Computed values

Calculations on Ca2MnN3 (001) (P-1) (5.8 Å thin film) with DFT-PBEsol yield a maximum site-projected spin moment of 0.615 Bohr magnetons.
Calculations on K2MnH6 (Fm-3m) with hybrid DFT (HSE06) yield a maximum site-projected spin moment of 2.672 Bohr magnetons.
With r2SCAN+D3(BJ), we obtain for a neutral C vacancy (V_{C}) (site 2 of 2) in GeC (P2/m) (cell size N_atoms = 32) a maximum site-projected spin moment of 0.045 Bohr magnetons.
With SOGGA, we obtain for VInF3 (Pm-3m) a maximum site-projected spin moment of 2.593 Bohr magnetons.
Calculations on the (0001) surface of FeCuO3 (R-3) (9.1 Å film) with LDA+U (remark: not the ground state) yield a maximum site-projected spin moment of 3.411 Bohr magnetons.
With AK13, we obtain for V2CrGaO6 (R3) a maximum site-projected spin moment of 2.827 Bohr magnetons.
Calculations on Rb2NaMnH6 (P-3m1) with HISS (remark: doubtful: differences from other cells or methods may come from unequal k-meshes, smearings or other settings) yield a maximum site-projected spin moment of 1.757 Bohr magnetons.
With hybrid DFT (HSE06), we obtain for a (010) film of Nb3Mo2Ru (about 14 Å thick ({110} on the underlying cubic axes), with Co for the outermost Ru) (remark: doubtful) a maximum site-projected spin moment of 1.865 Bohr magnetons.